DFT results

HSE06 hybrid DFT gives Pb4Sn4Se2TeS5 (Immm, No. 71) (remark: doubtful: the cell and its end members may not have kept one structure) an energy of mixing from Pb2Sn2SeTe3 and Pb2Sn2SeS3 in the Cmmm structure of 22.11 meV/atom.